Computed values

HSE06 on r²SCAN geometries gives a Zn atom (bonded to 5 O; to 4 O without the defect; 2.94 Å from the defect) at interstitial H (charge +1; as a hydroxyl; nearest metals Zn at 2.4 Å, In at 2.7 Å, In at 2.8 Å, Zn at 2.9 Å and Ga at 3.2 Å) in amorphous In-Ga-Zn oxide (In:Ga:Zn = 1:4:1) (remark: such values missed their lab check; a learned potential made the glass) a ⁶⁷Zn quadrupole coupling constant (C_Q) of 33.4 MHz.